V₂Ga (#139) was studied in r²SCAN, where its V–V nearest-neighbor distance equals 2.57 Å and its shortest V–Ga distance equals 2.67 Å.
Within r²SCAN, BaAl₂Si₂ (#164) is found to have a shortest Al–Si distance of 2.55 Å and a shortest Ba–Si distance of 3.32 Å.
Ca₃H₅Br (#63) was studied in r²SCAN, where its shortest Ca–H distance equals 2.21 Å and its shortest Ca–Br distance equals 3.04 Å.
FeIr2Ge4 (C2/m) was studied in r²SCAN, where its shortest Ir–Ge distance equals 2.40 Å and its shortest Fe–Ge distance equals 2.45 Å.
Within r²SCAN+rVV10, C₆H₆NBr (#11) is found to have a shortest C–H distance of 1.08 Å, a shortest C–N distance of 1.31 Å, a C–C nearest-neighbor distance of 1.39 Å and a shortest C–Br distance of 1.93 Å.
TiPdSb (#189) was studied in r²SCAN, where its shortest Pd–Sb distance equals 2.60 Å and its shortest Ti–Sb distance equals 2.87 Å.
Within r²SCAN+rVV10, Cs₂TaI₂Br₄ (#139) is found to have a shortest Ta–Br distance of 2.57 Å, a shortest Ta–I distance of 2.81 Å and a shortest Cs–I distance of 3.89 Å.
C₃₄H₂₂F₄ (#2) was studied in r²SCAN+rVV10, where its shortest C–H distance equals 1.08 Å, its C–C nearest-neighbor distance equals 1.35 Å and its shortest C–F distance equals 1.35 Å.
ZnSn₃(P₂O₇)₂ (#14) was studied in r²SCAN, where its shortest P–O distance equals 1.50 Å, its shortest Zn–O distance equals 1.87 Å and its shortest Sn–O distance equals 2.08 Å.
CoCu (#166) was studied in r²SCAN, where its Co–Co nearest-neighbor distance equals 2.41 Å and its Cu–Cu nearest-neighbor distance equals 2.49 Å.
Within r²SCAN, La₃RuAg (#62) is found to have a shortest La–Ru distance of 2.48 Å and a shortest La–Ag distance of 3.22 Å.
K₂Sn₅Cl₁₂ (#12) was studied in r²SCAN+rVV10, where its shortest Sn–Cl distance equals 2.55 Å and its shortest K–Cl distance equals 3.04 Å.
Pt4Cu5 (I4/mmm) was studied in r²SCAN, where its shortest Pt–Cu distance equals 2.55 Å and its Cu–Cu nearest-neighbor distance equals 2.58 Å.
CsCdBrCl₂ (#123) was studied in r²SCAN+rVV10, where its shortest Cd–Cl distance equals 2.62 Å, its shortest Cd–Br distance equals 2.73 Å and its shortest Cs–Br distance equals 3.70 Å.
Within r²SCAN+rVV10, C₇H₇BN₂O (#14) is found to have a shortest H–O distance of 0.99 Å, a shortest H–N distance of 1.02 Å, a shortest C–H distance of 1.08 Å, a shortest C–N distance of 1.30 Å, a shortest B–O distance of 1.37 Å and a C–C nearest-neighbor distance of 1.38 Å.
Within r²SCAN+U, Cu₃CoCl₂F₆ (#12) is found to have a shortest Cu–F distance of 1.93 Å, a shortest Co–F distance of 2.06 Å and a shortest Cu–Cl distance of 2.23 Å.